DFT results

Crystal  Method  Remark  Result
cubic SiGe (110) with a cubic Ca (110) overlayer  r²SCAN+rVV10 with HSE06 band edges  this method failed a lab check: a barrier's change between two metals on one substrate  electron barrier 0.522 eV; hole barrier 0.486 eV
TaGe<sub>2</sub>/Ge (110)  r2SCAN  -  interface energy 1.04 J/m²
R-3c Ga2O3(0001) on Fm-3m Na2Te(111)  r²SCAN+rVV10  -  work of separation 1.48 J/m²; shortest distance across 2.34 Å; interface dipole 2.51 eV
R-3m RbLaO2(0001) on R-3m RbNdO2(0001), fit 2  r²SCAN+rVV10 with HSE06 band edges  4f levels left out  valence offset (film less substrate) 0.165 eV; conduction offset (film less substrate) 0.122 eV
tetragonal Pr<sub>2</sub>O<sub>2</sub>Te (101)/hexagonal MoTe<sub>2</sub> (0001)  r²SCAN+rVV10  -  work of separation 0.421 J/m²; shortest distance across 3.37 Å; interface dipole -1.14 eV
α-Ga (111)/tetragonal ZrO<sub>2</sub> (100)  r²SCAN+rVV10  -  shortest distance across 1.97 Å; interface dipole 1.58 eV
Fm-3m BaF2(110) on I-42d AgAlSe2(101), fit 2  r²SCAN+rVV10 with HSE06 band edges  -  valence offset (film less substrate) -3.72 eV; conduction offset (film less substrate) 2.80 eV
Fd-3m TiW(100) [bcc (100)] on P42/mnm MgTa2O6(100)  r²SCAN+rVV10 with HSE06 band edges  this method failed a lab check: a barrier's change between two metals on one substrate  electron barrier 0.574 eV; hole barrier 3.87 eV